First-principles data

When orthorhombic Sc3CoAg2 (Cmmm, No. 65) (+2.4% (001) biaxial strain) is calculated with r2SCAN+rVV10, the density of electronic states g(E) within roughly 0.4 eV on either side of the Fermi level is 0.723 states/eV per atom, the strain energy E_s is 8.317 meV atom⁻¹ and the mean biaxial stress (tension positive) is 3.077 GPa.

When monoclinic CoNi7Si2Ge2 (Pm, No. 6) (+1% (010) biaxial strain) is calculated with DFT-r2SCAN, the density of electronic states g(E) within roughly 0.4 eV on either side of the Fermi level is 0.429 states/eV per atom, the strain energy E_s is 1.580 meV atom⁻¹ and the mean biaxial stress (tension positive) is 2.298 GPa.

When trigonal Pt7Ge2Si2 (P3m1, No. 156) (lattice fixed to that of Ir7Ge2Si2) is calculated with DFT-r2SCAN, the density of electronic states g(E) within roughly 0.4 eV on either side of the Fermi level is 0.311 states/eV per atom.

When orthorhombic Ba2Mg4CoPt (Amm2, No. 38) (44% unlike-species pairs, Amm2 ordering) is calculated with DFT-r2SCAN, the density of electronic states g(E) within roughly 0.4 eV on either side of the Fermi level is 0.575 states/eV per atom, the spin polarisation in the vicinity of the Fermi level is -6.51 %, the largest on-site spin moment is 1.799 μ_B and the energy per atom referenced to the Amm2-ordered phase with 67% unlike pairs is 4.656 meV atom⁻¹.

When Ta4Nb7 (P-1) (-1.5% biaxial strain in the (001) plane, other dimensions held) is calculated with BEEF-vdW, the density of electronic states g(E) within roughly 0.4 eV on either side of the Fermi level is 1.393 states/eV per atom.

When hexagonal HfZrCu2Ga2 (P-6m2, No. 187) (uniaxial strain ε = -1% along [0001]) is calculated with DFT-HSE06, the density of electronic states g(E) within roughly 0.4 eV on either side of the Fermi level is 0.514 states/eV per atom, the strain energy E_s is 0.682 meV atom⁻¹ and the uniaxial stress (+ tensile, − compressive) is -0.907 GPa.

We ran PBEsol+SOC on triclinic CuMoSe4 (P-1, No. 2) and found that its density of electronic states g(E) within roughly 0.4 eV on either side of the Fermi level is 0.532 states/eV per atom.

When NbCrSe5 (P21/m) is calculated with rev-vdW-DF2, the density of electronic states g(E) within roughly 0.4 eV on either side of the Fermi level is 0.314 states/eV per atom, the spin polarisation in the vicinity of the Fermi level is 48.99 % and the largest on-site spin moment is 2.732 μ_B.